crystal; symmetry; system; functional; remark; result
KRbSiF₂Cl₄; Cm, no. 8; -; r2SCAN+D3(BJ); doubtful; reciprocal of the direction-averaged inverse hole effective mass 1.575 m0
MgBe₅S₂Te₄; P3m1, no. 156; +1.5% [0001] uniaxial strain; HSE06; -; average lateral strain -0.285 %
YScInN₃; Imm2, no. 44; -1.5% biaxial strain parallel to (001); PBEsol on HSE06 bands + spin-orbit coupling; -; "one-third of the trace of the electron mobility tensor at 300 K 255.3 cm²/Vs; electron mobility (strain-plane average, 300 K) 181.0 cm²/Vs; electron mobility perpendicular to the strained plane at 300 K 403.9 cm²/Vs; 300 K hole mobility μ_p, avg. over crystal directions 92.10 cm²/Vs; mean μ_p within the strained plane at T = 300 K 101.8 cm²/Vs; μ_p normal to the strained plane at 300 K 72.76 cm²/Vs"
Ta₅Sn; Cmmm, no. 65; -; r2SCAN+D3(BJ); -; near-Fermi-level density of states (DOS, window half-width ≈ 0.2 eV) 0.619 states/eV per atom
Y₃GaO; Pm3̄m, no. 221; -; HSE06; -; formation energy per atom -1.47 eV atom⁻¹
PdNb2S4Se2; C2/m; +1% uniaxial strain along [010]; r2SCAN+D3(BJ); -; lowest ω_opt(Γ) (< 0 if imaginary) 78.33 cm⁻¹
Hf₂TaN; Cmmm, no. 65; -; PBEsol; -; lowest ω_opt(Γ) (< 0 if imaginary) 117.3 cm⁻¹
ordered Rb₀.₈Li₀.₂I; R3̄m, no. 166; -; EV93; -; average electron effective mass 0.38 m0
Ta2GaC; R3m; -; r²SCAN; -; V/N 14.1 Å³ per atom
Mo₂Co₃Cu; R3̄m, no. 166; -; r²SCAN; doubtful: the cells may be in different spin or electronic states, so their differences needn't come from the stated change; bulk modulus K 232 GPa
CaTiSb2; R3m; -; r²SCAN; -; lowest ω_opt(Γ) (< 0 if imaginary) 110.8 cm⁻¹
La₂InTe; Cmcm, no. 63; -; HSE06; -; V/N 33.5 Å³ per atom